Calculated properties

Mn8Co (I4/mmm) / r²SCAN+rVV10 / largest local moment: 3.75 Bohr magnetons / magnetic polarization J: 0.00 T / spin polarization ratio at the Fermi energy (absolute value): 0.00 %